(GaxDy1−x)2O3 (x = 0.9375) (C2/m, No. 12), random solid solution
functional: HSE06
remark: 4f levels left out
calculated electronic band gap: 4.14 eV